amorphous Ga-Zn oxide (Ga:Zn = 1:1), Zn atom (bonded to 4 O; 3.92 Å from the defect) at an O vacancy holding one H (charge -1; as H on metal; the missing O was bonded to 1 Ga and 3 Zn; nearest metals Zn at 1.7 Å, Zn at 1.9 Å, Ga at 2.2 Å, Zn at 2.6 Å and Ga at 3.2 Å)
functional: DFT (r2SCAN)
remark: such values missed their lab check; a learned potential made the glass; metals trap two of the electrons
C_Q (e²qQ/h) of ⁶⁷Zn: 28.8 MHz
EFG asymmetry parameter η: 0.30

amorphous 10:1:1 indium-gallium-zinc oxide, Zn atom (bonded to 4 O; 3.41 Å from the defect) at an O vacancy (charge +2; the missing O was bonded to 4 In; nearest metals In at 2.1 Å, In at 2.2 Å, In at 2.5 Å, In at 2.6 Å and Zn at 3.4 Å)
functional: DFT (r2SCAN)
remark: such values missed their lab check; a learned potential made the glass
C_Q (e²qQ/h) of ⁶⁷Zn: 22.2 MHz
EFG asymmetry parameter η: 0.31

pre-reaction complex of the gas-phase protolysis AlF3 + (CH3)3CNH2 → Al((CH3)3CNH)F2 + HF, singlet
functional: ωB97X-D3(BJ)
H-F internuclear distance for the bond formed in going from reactants to products: 2.68 Å
Mayer bond index of the H-F bond that the reaction creates: 0.00

a-In2O3, In atom (bonded to 5 O; 3.91 Å from the defect) at interstitial H (charge -1; as H on metal; nearest metals In at 1.9 Å, In at 2.7 Å, In at 2.9 Å, In at 3.1 Å and In at 3.2 Å)
functional: DFT (r2SCAN)
remark: such values missed their lab check, which had only other elements; a learned potential made the glass; usually not the lowest form at this charge
¹¹⁵In quadrupolar coupling constant C_Q: 267 MHz
EFG asymmetry parameter η: 0.59